Within r2SCAN meta-GGA, a hexagonal AlN₂Zr₄(202̄1) slab in No. 194 is found to have a vacuum work function of 3.62 eV.

monoclinic Pt₂Rh₅ in No. 12 was studied in r2SCAN meta-GGA, where its incompressibility equals 281 GPa.

Cs2AgAl3F12 in R-3m (atoms: as cut) was studied in G₀W₀@r²SCAN, where its theoretical G₀W₀ quasiparticle band gap equals 7.97 eV.

Within r2SCAN meta-GGA, tetragonal FeNi₄ in No. 87 is found to have an enthalpy of formation of -0.06 eV atom⁻¹.

Within r2SCAN meta-GGA, tetragonal In₂P₄SnZn in No. 82 (elements: metals) is found to have a formation energy of the most stable exchange antisite pair of 0.23 eV.

cubic SiSr₂ was studied in r²SCAN+rVV10, where its mass density equals 3.08 g/cm^3, its E_hull (compound itself excluded from the hull) equals 19 meV/atom and its cohesive energy of the solid equals 3.36 eV atom⁻¹.

Within HSE06+D3, hexagonal O₂Pt in No. 186 is found to have a magnetic moment of 0.00 Bohr magnetons per atom.

Within r2SCAN meta-GGA, monoclinic Al₂₄O₄₀Zn₃ in No. 8 is found to have an enthalpy of formation of -3.05 eV atom⁻¹.

La8Ir24Al15Si in Cmm2 was studied in GGA-PBEsol, where its incompressibility equals 178 GPa.

Within r2SCAN meta-GGA, MgFe7Co24 in Pm-3m is found to have a shear modulus of 62 GPa and an E-modulus of 167 GPa.

A single tantalum impurity atom in orthorhombic Hf₂N₂Sc in No. 71 was studied in r2SCAN meta-GGA, where its E_sol(Ta_Hf) equals 0.74 eV, its heat of solution of tantalum on the hafnium sublattice at the solubility limit equals 0.74 eV and its Ta_Hf defect relaxation volume ΔV_rel equals -2.8 Å³.

cubic GdHfRh₂ in No. 225 was studied in r2SCAN meta-GGA, where its mass density equals 12.04 g/cm^3, its E_hull (compound itself excluded from the hull) equals 110 meV/atom, its cohesive energy of the solid equals 6.08 eV atom⁻¹ and its electronic DOS g(EF) equals 0.69 per eV per atom.